Relaxed structures from a DFT study of the reaction O-GeMe3* + O3 → O-GeMe2(OOOMe)* (oxidant's insertion; following O-H* + GeMe4 → O-GeMe3* + CH4; the grafted Ge is bonded to one O of the surface) on α-cristobalite SiO2(101) with 4.9 single silanols per nm²

They can include metastable forms and reference structures, such as a clean host or a free molecule. Learned potentials proposed many of the starting structures, and made any amorphous part.

A slab (C3GeH24O64Si32), relaxed in r2SCAN+rVV10 with the first 40 atoms held:
124
Lattice="12.8567 0 0 -2.0524 12.6918 0 0 0 25" pbc="T T F"
H 7.08 2.814 6
H 3.353 5.987 6
H -0.375 9.16 6
H 8.755 12.333 6
H 1.73 0.184 6.474
H 10.859 3.357 6.474
H 7.132 6.53 6.474
H 3.405 9.703 6.474
O 5.86 1.102 7.332
O 2.133 4.275 7.332
O 11.262 7.448 7.332
O 7.535 10.621 7.332
Si 6.589 2.542 7.355
Si 2.862 5.715 7.355
Si -0.866 8.888 7.355
Si 8.264 12.061 7.355
Si 2.254 0.295 7.843
O 9.267 0.518 7.774
Si 11.383 3.467 7.843
O 5.539 3.691 7.774
Si 7.656 6.64 7.843
O 1.812 6.864 7.774
Si 3.929 9.813 7.843
O 10.941 10.037 7.774
O 0 2.816 7.898
O 9.129 5.989 7.898
O 5.402 9.162 7.898
O 1.675 12.335 7.898
Si 5.232 0.017 8.345
O 2.383 1.84 8.29
Si 1.505 3.19 8.345
O 11.512 5.013 8.29
Si 10.634 6.363 8.345
O 7.785 8.186 8.29
Si 6.907 9.536 8.345
O 4.058 11.358 8.29
O 7.806 2.577 8.414
O 4.078 5.75 8.414
O 0.351 8.923 8.414
O 9.481 12.096 8.414
Si 10.774 11.238 8.847
Si 9.108 1.721 8.852
O 10.408 2.678 8.863
Si 5.378 4.892 8.856
O 6.681 5.846 8.864
Si 1.649 8.067 8.857
O 2.955 9.018 8.864
O -0.774 12.187 8.866
O 5.268 0.619 9.84
O 1.532 3.826 9.826
O 10.669 7.006 9.821
O 6.927 10.17 9.827
O 10.515 10.666 10.334
O 8.939 1.157 10.355
O 5.185 4.333 10.361
O 1.447 7.526 10.368
O 0.116 2.12 11.233
O 9.196 5.331 11.206
O 5.47 8.507 11.245
Si 4.614 0.371 11.292
Si 0.873 3.552 11.266
Si 9.987 6.744 11.253
Si 6.26 9.925 11.27
O 1.758 11.658 11.289
O 3.603 1.597 11.593
O -0.166 4.739 11.611
O 8.966 7.945 11.589
O 5.252 11.135 11.612
Si 9.407 1.374 11.892
Si 5.653 4.532 11.901
Si 1.905 7.708 11.912
Si 11.037 10.833 11.853
O -0.354 10.183 11.984
O 7.132 3.936 12.139
O 3.384 7.107 12.134
O 10.879 0.766 12.153
O 9.518 2.941 12.272
O 5.75 6.096 12.3
O -1.677 12.387 12.275
O 5.764 0.388 12.428
Si 12.436 1.097 12.379
O 2.034 3.576 12.392
Si 8.679 4.314 12.364
O 11.142 6.742 12.387
Si 4.928 7.482 12.384
O 1.989 9.251 12.383
O 7.423 9.925 12.394
Si 1.146 10.639 12.398
Si 3.358 2.709 12.742
Si -0.4 5.871 12.745
Si 8.737 9.055 12.747
O 8.348 0.604 12.829
O 4.613 3.725 12.845
O 0.871 6.867 12.837
O 10.009 10.052 12.835
Si 5.062 12.251 12.781
O -0.163 1.785 13.838
O 8.906 5.036 13.812
O 5.112 8.189 13.844
O 1.207 11.372 13.827
H 0.76 1.786 14.133
O 3.017 1.949 14.145
H 3.305 1.027 14.199
H 9.807 4.983 14.161
O -0.749 5.158 14.169
H 8.688 7.39 14.24
H 6.013 8.21 14.193
O 8.419 8.314 14.161
H 4.785 10.592 14.24
O 4.947 11.541 14.229
H -0.408 4.268 14.31
H 0.03 8.458 14.637
H -1.332 9.574 14.867
C -0.387 9.228 15.285
Ge 0.866 10.692 15.491
H 2.977 9.31 15.57
H -0.821 12.518 15.931
C 2.583 10.127 16.177
H 3.286 10.959 16.157
H -0.579 8.786 16.265
C 0.1 12.205 16.426
H 2.845 0.354 16.456
H 2.475 9.775 17.203
H -0.142 11.922 17.451

A slab (C3GeH24O64Si32), relaxed in r2SCAN+rVV10 with the first 40 atoms held:
124
Lattice="12.8567 0 0 -2.0524 12.6918 0 0 0 25" pbc="T T F"
H 7.08 2.814 6
H 3.353 5.987 6
H -0.375 9.16 6
H 8.755 12.333 6
H 1.73 0.184 6.474
H 10.859 3.357 6.474
H 7.132 6.53 6.474
H 3.405 9.703 6.474
O 5.86 1.102 7.332
O 2.133 4.275 7.332
O 11.262 7.448 7.332
O 7.535 10.621 7.332
Si 6.589 2.542 7.355
Si 2.862 5.715 7.355
Si -0.866 8.888 7.355
Si 8.264 12.061 7.355
Si 2.254 0.295 7.843
O 9.267 0.518 7.774
Si 11.383 3.467 7.843
O 5.539 3.691 7.774
Si 7.656 6.64 7.843
O 1.812 6.864 7.774
Si 3.929 9.813 7.843
O 10.941 10.037 7.774
O 0 2.816 7.898
O 9.129 5.989 7.898
O 5.402 9.162 7.898
O 1.675 12.335 7.898
Si 5.232 0.017 8.345
O 2.383 1.84 8.29
Si 1.505 3.19 8.345
O 11.512 5.013 8.29
Si 10.634 6.363 8.345
O 7.785 8.186 8.29
Si 6.907 9.536 8.345
O 4.058 11.358 8.29
O 7.806 2.577 8.414
O 4.078 5.75 8.414
O 0.351 8.923 8.414
O 9.481 12.096 8.414
Si 9.108 1.721 8.848
Si 10.777 11.239 8.843
O 10.408 2.678 8.863
Si 5.376 4.892 8.857
O 6.68 5.846 8.864
Si 1.647 8.066 8.854
O 2.955 9.015 8.865
O -0.773 12.19 8.865
O 5.278 0.615 9.844
O 1.548 3.84 9.819
O 10.645 7.004 9.826
O 6.936 10.15 9.837
O 8.946 1.137 10.346
O 10.538 10.664 10.328
O 5.179 4.329 10.36
O 1.414 7.515 10.354
O 0.136 2.128 11.204
Si 4.638 0.346 11.298
Si 0.896 3.557 11.26
O 9.204 5.349 11.258
Si 9.998 6.759 11.281
O 5.481 8.505 11.291
Si 6.294 9.907 11.292
O 1.807 11.622 11.287
O 3.616 1.555 11.621
O -0.145 4.735 11.617
O 5.288 11.128 11.624
O 8.993 7.966 11.65
Si 11.091 10.849 11.833
Si 9.454 1.368 11.865
Si 5.667 4.506 11.898
Si 1.924 7.666 11.883
O 3.398 7.033 12.018
O -0.312 10.169 11.96
O 10.922 0.748 12.118
O 7.144 3.891 12.097
O 9.552 2.933 12.232
O -1.599 12.409 12.229
Si 12.478 1.095 12.347
O 5.763 6.063 12.323
O 5.792 0.359 12.438
O 2.058 3.56 12.384
Si 8.682 4.289 12.372
O 11.181 6.748 12.384
Si 4.92 7.437 12.38
O 2.038 9.208 12.362
O 7.45 9.915 12.421
Si 1.192 10.596 12.387
O 8.411 0.592 12.827
Si 3.373 2.689 12.751
O 4.638 3.688 12.845
Si -0.376 5.866 12.754
O 0.906 6.849 12.844
Si 8.802 9.101 12.797
O 10.051 10.125 12.831
Si 5.109 12.26 12.768
O -0.14 1.776 13.812
O 1.258 11.307 13.827
O 8.829 4.925 13.857
O 5.102 8.035 13.879
H 4.873 8.956 14.042
H 0.78 1.784 14.115
O 3.015 1.952 14.164
H 9.725 5.079 14.182
O -0.721 5.157 14.178
O 4.977 11.533 14.223
H 3.324 1.041 14.251
H -0.42 4.25 14.303
O 8.71 8.473 14.283
H 8.078 7.764 14.431
H -0.232 8.547 14.526
H 5.733 11.642 14.805
H -1.43 9.771 14.976
C -0.498 9.294 15.275
H 2.8 8.875 15.375
Ge 0.94 10.575 15.471
H 3.419 10.454 15.908
C 2.602 9.742 16.007
H -0.391 12.633 16.076
H -0.656 8.781 16.225
C 0.467 12.129 16.524
H 3.354 0.137 16.58
H 2.539 9.404 17.043
H 0.2 11.831 17.538

A slab (C3GeH24O64Si32), relaxed in r2SCAN+rVV10 with the first 40 atoms held:
124
Lattice="12.8567 0 0 -2.0524 12.6918 0 0 0 25" pbc="T T F"
H 7.08 2.814 6
H 3.353 5.987 6
H -0.375 9.16 6
H 8.755 12.333 6
H 1.73 0.184 6.474
H 10.859 3.357 6.474
H 7.132 6.53 6.474
H 3.405 9.703 6.474
O 5.86 1.102 7.332
O 2.133 4.275 7.332
O 11.262 7.448 7.332
O 7.535 10.621 7.332
Si 6.589 2.542 7.355
Si 2.862 5.715 7.355
Si -0.866 8.888 7.355
Si 8.264 12.061 7.355
Si 2.254 0.295 7.843
O 9.267 0.518 7.774
Si 11.383 3.467 7.843
O 5.539 3.691 7.774
Si 7.656 6.64 7.843
O 1.812 6.864 7.774
Si 3.929 9.813 7.843
O 10.941 10.037 7.774
O 0 2.816 7.898
O 9.129 5.989 7.898
O 5.402 9.162 7.898
O 1.675 12.335 7.898
Si 5.232 0.017 8.345
O 2.383 1.84 8.29
Si 1.505 3.19 8.345
O 11.512 5.013 8.29
Si 10.634 6.363 8.345
O 7.785 8.186 8.29
Si 6.907 9.536 8.345
O 4.058 11.358 8.29
O 7.806 2.577 8.414
O 4.078 5.75 8.414
O 0.351 8.923 8.414
O 9.481 12.096 8.414
Si 9.102 1.72 8.845
Si 10.775 11.239 8.85
O 10.41 2.67 8.866
Si 5.38 4.893 8.854
O 6.682 5.849 8.863
Si 1.65 8.067 8.857
O 2.955 9.018 8.864
O -0.774 12.188 8.867
O 5.267 0.622 9.839
O 1.542 3.792 9.843
O 10.678 7.006 9.822
O 6.942 10.175 9.823
O 8.865 1.151 10.334
O 10.525 10.683 10.346
O 5.205 4.331 10.358
O 1.452 7.521 10.368
O 9.268 5.281 11.202
O 5.486 8.494 11.214
Si 4.627 0.373 11.298
O 0.139 2.114 11.307
Si 0.925 3.533 11.308
Si 10.019 6.714 11.258
Si 6.275 9.909 11.262
O 1.763 11.663 11.286
O 3.625 1.598 11.623
O -0.108 4.733 11.638
O 8.972 7.889 11.609
O 5.262 11.11 11.614
Si 9.391 1.325 11.85
Si 5.694 4.537 11.891
Si 1.929 7.707 11.906
Si 11.04 10.823 11.871
O 10.858 0.663 11.984
O -0.343 10.193 11.994
O 7.174 3.932 12.118
O 3.408 7.101 12.117
O 9.546 2.88 12.265
O 5.796 6.103 12.282
O 5.788 0.371 12.422
Si 12.373 1.063 12.363
O 2.083 3.551 12.431
Si 8.727 4.269 12.355
O 11.178 6.73 12.387
Si 4.953 7.475 12.362
O 2.012 9.254 12.365
O 7.438 9.893 12.387
Si 1.164 10.639 12.394
O -1.709 12.367 12.355
Si 8.744 9.017 12.749
O 8.371 0.562 12.834
Si 3.426 2.706 12.791
O 4.658 3.754 12.843
Si -0.358 5.872 12.758
O 10.021 10.008 12.834
Si 5.071 12.222 12.783
O 0.902 6.88 12.85
O 12.476 1.812 13.812
O 8.963 4.98 13.807
O 5.135 8.193 13.818
O 1.242 11.359 13.83
H 9.873 4.953 14.135
H 3.265 1.015 14.211
O 3.269 1.98 14.227
O -0.71 5.168 14.187
H 6.034 8.2 14.174
O 8.417 8.295 14.172
H 4.798 10.554 14.226
O 4.954 11.505 14.228
H -0.304 4.309 14.348
H 8.695 7.376 14.266
H 12.167 1.332 14.583
H -0.12 8.534 14.647
H -1.362 9.763 14.951
C -0.436 9.326 15.326
H 2.978 9.146 15.37
Ge 0.958 10.663 15.493
H -0.461 12.677 16.049
C 2.644 9.912 16.071
H 3.398 10.695 16.136
H -0.629 8.884 16.305
H 3.27 0.266 16.54
C 0.416 12.219 16.508
H 2.523 9.451 17.053
H 0.166 11.933 17.531

A slab (C3GeH24O64Si32), relaxed in r2SCAN+rVV10 with the first 40 atoms held:
124
Lattice="12.8567 0 0 -2.0524 12.6918 0 0 0 25" pbc="T T F"
H 7.08 2.814 6
H 3.353 5.987 6
H -0.375 9.16 6
H 8.755 12.333 6
H 1.73 0.184 6.474
H 10.859 3.357 6.474
H 7.132 6.53 6.474
H 3.405 9.703 6.474
O 5.86 1.102 7.332
O 2.133 4.275 7.332
O 11.262 7.448 7.332
O 7.535 10.621 7.332
Si 6.589 2.542 7.355
Si 2.862 5.715 7.355
Si -0.866 8.888 7.355
Si 8.264 12.061 7.355
Si 2.254 0.294 7.843
O 9.266 0.518 7.774
Si 11.383 3.467 7.843
O 5.539 3.691 7.774
Si 7.656 6.64 7.843
O 1.812 6.864 7.774
Si 3.929 9.813 7.843
O 10.942 10.037 7.774
O 0 2.816 7.898
O 9.129 5.989 7.898
O 5.402 9.162 7.898
O 1.675 12.335 7.898
Si 5.232 0.017 8.345
O 2.383 1.84 8.29
Si 1.505 3.19 8.345
O 11.512 5.013 8.29
Si 10.634 6.363 8.345
O 7.785 8.186 8.29
Si 6.907 9.536 8.345
O 4.058 11.358 8.29
O 7.806 2.577 8.414
O 4.078 5.75 8.414
O 0.351 8.923 8.414
O 9.48 12.096 8.414
Si 10.775 11.238 8.847
Si 9.108 1.72 8.852
O 10.408 2.678 8.863
Si 5.377 4.892 8.855
O 6.68 5.847 8.864
Si 1.649 8.067 8.856
O 2.954 9.018 8.864
O -0.774 12.188 8.866
O 5.265 0.622 9.84
O 1.532 3.828 9.826
O 10.668 7.007 9.822
O 6.924 10.173 9.826
O 10.523 10.661 10.333
O 8.94 1.152 10.354
O 5.187 4.329 10.359
O 1.446 7.516 10.362
O 0.126 2.121 11.239
O 9.207 5.333 11.214
Si 4.62 0.373 11.296
Si 0.88 3.554 11.27
Si 9.995 6.746 11.257
O 5.486 8.507 11.255
Si 6.268 9.928 11.276
O 1.768 11.658 11.297
O 3.608 1.596 11.608
O -0.161 4.738 11.62
O 8.974 7.945 11.6
O 5.256 11.134 11.626
Si 11.054 10.829 11.849
Si 9.421 1.368 11.886
Si 5.667 4.528 11.895
Si 1.921 7.696 11.901
O -0.338 10.176 11.981
O 10.892 0.755 12.139
O 7.145 3.924 12.124
O 3.399 7.088 12.111
O 9.537 2.936 12.261
O 5.772 6.091 12.291
O -1.657 12.384 12.265
O 5.776 0.395 12.426
Si 12.448 1.088 12.377
O 2.044 3.582 12.393
Si 8.69 4.304 12.362
O 11.154 6.748 12.387
Si 4.938 7.471 12.38
O 2.013 9.241 12.363
O 7.439 9.936 12.391
Si 1.164 10.625 12.395
Si 3.368 2.719 12.748
Si -0.389 5.877 12.749
O 8.364 0.605 12.831
O 4.628 3.727 12.844
O 0.889 6.864 12.835
Si 8.748 9.063 12.751
O 10.028 10.053 12.835
Si 5.074 12.26 12.786
O -0.161 1.761 13.843
O 8.907 5.011 13.818
O 5.095 8.162 13.85
O 1.235 11.335 13.835
H 0.76 1.762 14.142
O 3.022 1.98 14.162
H 9.802 4.947 14.177
O -0.74 5.181 14.18
H 5.994 8.213 14.202
O 8.424 8.337 14.171
O 4.966 11.569 14.244
H 3.367 1.085 14.263
H 8.72 7.426 14.276
H 4.696 10.646 14.275
H -0.352 4.318 14.359
H 0.069 8.39 14.7
H -1.285 9.534 14.816
C -0.366 9.194 15.293
H 3.029 9.291 15.499
Ge 0.9 10.647 15.492
H -0.739 12.516 15.933
C 2.618 10.058 16.158
H 3.31 10.898 16.212
H -0.61 8.801 16.281
C 0.159 12.164 16.442
H 2.931 0.289 16.504
H 2.505 9.629 17.155
H -0.113 11.872 17.457

A slab (C3GeH24O64Si32), relaxed in r2SCAN+rVV10 with the first 40 atoms held:
124
Lattice="12.8567 0 0 -2.0524 12.6918 0 0 0 27.5" pbc="T T F"
H 7.08 2.814 6
H 3.353 5.987 6
H -0.375 9.16 6
H 8.755 12.333 6
H 1.73 0.184 6.474
H 10.859 3.357 6.474
H 7.132 6.53 6.474
H 3.405 9.703 6.474
O 5.86 1.102 7.332
O 2.133 4.275 7.332
O 11.262 7.448 7.332
O 7.535 10.621 7.332
Si 6.589 2.542 7.355
Si 2.862 5.715 7.355
Si -0.866 8.888 7.355
Si 8.264 12.061 7.355
Si 2.254 0.294 7.843
O 9.266 0.518 7.774
Si 11.383 3.467 7.843
O 5.539 3.691 7.774
Si 7.656 6.64 7.843
O 1.812 6.864 7.774
Si 3.929 9.813 7.843
O 10.942 10.037 7.774
O 0 2.816 7.898
O 9.129 5.989 7.898
O 5.402 9.162 7.898
O 1.675 12.335 7.898
Si 5.232 0.017 8.345
O 2.383 1.84 8.29
Si 1.505 3.19 8.345
O 11.512 5.013 8.29
Si 10.634 6.363 8.345
O 7.785 8.186 8.29
Si 6.907 9.536 8.345
O 4.058 11.358 8.29
O 7.806 2.577 8.414
O 4.078 5.75 8.414
O 0.351 8.923 8.414
O 9.48 12.096 8.414
Si 10.775 11.238 8.848
Si 9.108 1.72 8.852
O 10.408 2.678 8.863
Si 5.377 4.892 8.856
O 6.68 5.847 8.864
Si 1.649 8.067 8.856
O 2.955 9.018 8.864
O -0.774 12.188 8.866
O 5.266 0.621 9.84
O 1.533 3.828 9.825
O 10.668 7.007 9.821
O 6.924 10.172 9.826
O 10.521 10.662 10.334
O 8.941 1.154 10.355
O 5.186 4.33 10.36
O 1.446 7.519 10.364
O 0.124 2.12 11.236
O 9.204 5.332 11.211
Si 4.619 0.372 11.295
Si 0.879 3.553 11.269
Si 9.993 6.745 11.256
O 5.482 8.507 11.254
Si 6.266 9.927 11.275
O 1.766 11.658 11.293
O 3.606 1.596 11.604
O -0.162 4.738 11.617
O 8.972 7.945 11.597
O 5.255 11.134 11.624
Si 9.418 1.371 11.888
Si 5.663 4.528 11.897
Si 1.916 7.699 11.904
Si 11.049 10.83 11.851
O -0.342 10.178 11.982
O 10.889 0.759 12.145
O 7.141 3.927 12.128
O 3.394 7.093 12.117
O 9.532 2.938 12.265
O 5.765 6.091 12.294
O -1.663 12.385 12.268
O 5.773 0.393 12.427
Si 12.446 1.091 12.378
O 2.042 3.581 12.392
Si 8.686 4.307 12.362
O 11.151 6.746 12.387
Si 4.935 7.473 12.382
O 2.007 9.243 12.368
O 7.436 9.933 12.392
Si 1.16 10.629 12.395
Si 3.365 2.715 12.746
Si -0.392 5.875 12.748
O 8.36 0.606 12.83
O 4.624 3.725 12.845
O 0.884 6.864 12.835
Si 8.746 9.06 12.751
O 10.023 10.052 12.835
Si 5.072 12.258 12.785
O -0.158 1.77 13.841
O 8.905 5.02 13.815
O 5.097 8.168 13.849
O 1.23 11.345 13.832
H 0.764 1.773 14.136
H 3.346 1.066 14.243
O 3.019 1.97 14.157
H 9.802 4.96 14.172
O -0.743 5.173 14.177
H 5.996 8.219 14.199
O 8.424 8.33 14.169
O 4.965 11.565 14.242
H -0.371 4.3 14.342
H 8.706 7.412 14.263
H 4.704 10.639 14.272
H 0.062 8.404 14.687
H -1.292 9.545 14.821
C -0.37 9.203 15.289
H 3.026 9.3 15.488
Ge 0.897 10.655 15.491
H -0.736 12.528 15.93
C 2.616 10.062 16.153
H 3.308 10.901 16.211
H -0.607 8.801 16.275
C 0.158 12.171 16.442
H 2.933 0.293 16.51
H 2.503 9.625 17.146
H -0.121 11.876 17.454

A slab (C3GeH24O67Si32), relaxed in r2SCAN+rVV10 with the first 40 atoms held:
127
Lattice="12.8567 0 0 -2.0524 12.6918 0 0 0 27.5" pbc="T T F"
H 7.08 2.814 6
H 3.353 5.987 6
H -0.375 9.16 6
H 8.755 12.333 6
H 1.73 0.184 6.474
H 10.859 3.357 6.474
H 7.132 6.53 6.474
H 3.405 9.703 6.474
O 5.86 1.102 7.332
O 2.133 4.275 7.332
O 11.262 7.448 7.332
O 7.535 10.621 7.332
Si 6.589 2.542 7.355
Si 2.862 5.715 7.355
Si -0.866 8.888 7.355
Si 8.264 12.061 7.355
Si 2.254 0.294 7.843
O 9.266 0.518 7.774
Si 11.383 3.467 7.843
O 5.539 3.691 7.774
Si 7.656 6.64 7.843
O 1.812 6.864 7.774
Si 3.929 9.813 7.843
O 10.942 10.037 7.774
O 0 2.816 7.898
O 9.129 5.989 7.898
O 5.402 9.162 7.898
O 1.675 12.335 7.898
Si 5.232 0.017 8.345
O 2.383 1.84 8.29
Si 1.505 3.19 8.345
O 11.512 5.013 8.29
Si 10.634 6.363 8.345
O 7.785 8.186 8.29
Si 6.907 9.536 8.345
O 4.058 11.358 8.29
O 7.806 2.577 8.414
O 4.078 5.75 8.414
O 0.351 8.923 8.414
O 9.48 12.096 8.414
Si 10.774 11.238 8.848
Si 9.108 1.72 8.853
O 10.408 2.677 8.863
Si 5.378 4.892 8.856
O 6.68 5.847 8.864
Si 1.649 8.067 8.856
O 2.955 9.017 8.865
O -0.774 12.187 8.866
O 5.268 0.621 9.84
O 1.533 3.828 9.825
O 10.671 7.007 9.821
O 6.924 10.17 9.827
O 10.518 10.666 10.335
O 8.939 1.155 10.356
O 5.186 4.33 10.361
O 1.445 7.522 10.365
O 0.125 2.117 11.234
O 9.201 5.331 11.205
Si 4.619 0.371 11.294
Si 0.878 3.55 11.267
Si 9.991 6.744 11.252
O 5.477 8.507 11.252
Si 6.264 9.925 11.275
O 1.767 11.656 11.292
O 3.604 1.594 11.599
O -0.164 4.735 11.615
O 8.969 7.944 11.591
O 5.255 11.134 11.623
Si 9.414 1.373 11.89
Si 5.658 4.529 11.899
Si 1.91 7.702 11.907
Si 11.044 10.831 11.854
O -0.346 10.182 11.979
O 10.886 0.763 12.147
O 7.138 3.932 12.135
O 3.388 7.097 12.122
O 9.527 2.94 12.268
O 5.758 6.092 12.298
O -1.669 12.385 12.277
O 5.772 0.393 12.426
Si 12.442 1.093 12.379
O 2.041 3.578 12.392
Si 8.684 4.311 12.361
O 11.147 6.742 12.385
Si 4.93 7.476 12.383
O 1.998 9.246 12.375
O 7.431 9.926 12.394
Si 1.154 10.634 12.397
Si 3.363 2.71 12.745
Si -0.396 5.87 12.746
Si 8.743 9.054 12.749
O 8.357 0.605 12.831
O 4.62 3.722 12.845
O 0.876 6.864 12.835
O 10.017 10.049 12.835
Si 5.069 12.257 12.786
O -0.161 1.782 13.838
O 8.91 5.032 13.81
O 5.096 8.173 13.849
O 1.22 11.357 13.83
H 0.761 1.781 14.136
H 3.321 1.045 14.223
O 3.017 1.959 14.151
H 9.812 4.98 14.157
O -0.749 5.163 14.172
H 8.684 7.384 14.232
H 5.996 8.221 14.198
O 8.428 8.312 14.163
O 4.961 11.56 14.241
H -0.399 4.277 14.32
H 4.713 10.631 14.267
H -0.091 8.57 14.442
H -1.401 9.626 15.008
C -0.413 9.234 15.245
H 2.981 9.272 15.456
Ge 0.876 10.664 15.49
H -0.728 12.555 15.945
C 2.586 10.03 16.135
H -0.47 8.647 16.162
H 3.291 10.858 16.2
C 0.18 12.201 16.437
H 2.965 0.316 16.463
H 2.471 9.583 17.123
H -0.07 11.924 17.46
O 10.851 9.944 18.114
O -0.004 9.339 18.669
O -1.257 9.234 18.845

A slab (C3GeH24O67Si32), relaxed in r2SCAN+rVV10 with the first 40 atoms held:
127
Lattice="12.8567 0 0 -2.0524 12.6918 0 0 0 27.5" pbc="T T F"
H 7.08 2.814 6
H 3.353 5.987 6
H -0.375 9.16 6
H 8.755 12.333 6
H 1.73 0.184 6.474
H 10.859 3.357 6.474
H 7.132 6.53 6.474
H 3.405 9.703 6.474
O 5.86 1.102 7.332
O 2.133 4.275 7.332
O 11.262 7.448 7.332
O 7.535 10.621 7.332
Si 6.589 2.542 7.355
Si 2.862 5.715 7.355
Si -0.866 8.888 7.355
Si 8.264 12.061 7.355
Si 2.254 0.294 7.843
O 9.266 0.518 7.774
Si 11.383 3.467 7.843
O 5.539 3.691 7.774
Si 7.656 6.64 7.843
O 1.812 6.864 7.774
Si 3.929 9.813 7.843
O 10.942 10.037 7.774
O 0 2.816 7.898
O 9.129 5.989 7.898
O 5.402 9.162 7.898
O 1.675 12.335 7.898
Si 5.232 0.017 8.345
O 2.383 1.84 8.29
Si 1.505 3.19 8.345
O 11.512 5.013 8.29
Si 10.634 6.363 8.345
O 7.785 8.186 8.29
Si 6.907 9.536 8.345
O 4.058 11.358 8.29
O 7.806 2.577 8.414
O 4.078 5.75 8.414
O 0.351 8.923 8.414
O 9.48 12.096 8.414
Si 10.775 11.237 8.849
Si 9.107 1.72 8.853
O 10.408 2.677 8.863
Si 5.378 4.893 8.855
O 6.681 5.847 8.864
Si 1.65 8.067 8.855
O 2.955 9.018 8.864
O -0.775 12.189 8.866
O 5.271 0.634 9.834
O 1.526 3.822 9.829
O 10.665 7.006 9.822
O 6.924 10.174 9.825
O 10.527 10.66 10.335
O 8.934 1.154 10.356
O 5.185 4.335 10.361
O 1.453 7.512 10.362
O 0.087 2.141 11.248
O 9.193 5.333 11.21
O 5.462 8.512 11.239
O 1.731 11.682 11.247
Si 4.6 0.387 11.278
Si 0.863 3.564 11.272
Si 9.979 6.749 11.252
Si 6.252 9.929 11.266
O 3.598 1.619 11.583
O -0.158 4.769 11.613
O 8.954 7.948 11.583
O 5.241 11.137 11.61
Si 9.393 1.37 11.895
Si 5.649 4.54 11.901
Si 1.908 7.724 11.903
Si 11.036 10.837 11.86
O -0.354 10.195 12.019
O 7.126 3.941 12.145
O 10.863 0.761 12.165
O 3.381 7.115 12.151
O 9.507 2.938 12.273
O 5.75 6.104 12.296
O 2.009 9.278 12.322
O -1.687 12.397 12.262
O 5.745 0.392 12.421
Si 12.42 1.101 12.385
O 2.021 3.58 12.402
Si 8.674 4.314 12.367
O 11.131 6.756 12.389
Si 4.927 7.49 12.384
O 7.414 9.932 12.392
Si 1.159 10.659 12.375
Si 3.352 2.721 12.741
Si -0.4 5.902 12.746
Si 8.728 9.06 12.742
O 8.327 0.602 12.829
O 4.605 3.74 12.844
O 0.859 6.912 12.837
O 10.003 10.052 12.832
Si 5.039 12.251 12.776
O 8.905 5.033 13.817
O 5.135 8.202 13.84
O 1.282 11.402 13.79
O -0.174 1.771 13.851
H 0.749 1.765 14.141
O 3.023 1.956 14.145
H 3.381 1.061 14.221
H 9.808 4.984 14.161
O -0.745 5.191 14.172
H 8.678 7.395 14.237
H 6.041 8.206 14.177
O 8.399 8.315 14.153
H 4.841 10.573 14.223
O 4.89 11.535 14.221
H -0.373 4.317 14.332
H 1.271 8.346 15.105
H -1.315 10.112 15.064
H 2.873 9.089 15.239
Ge 1.059 10.839 15.514
H -1.273 11.823 15.523
C 1.863 9.082 15.649
C -0.864 10.836 15.745
H 2.979 12.382 15.959
H 3.521 0.447 16.532
C 2.034 12.208 16.477
H 1.913 8.782 16.697
H -1.128 10.569 16.767
H 2.257 11.878 17.492
O 0.728 10.15 18.864
O -0.15 12.125 18.953
O 0.356 11.141 19.564
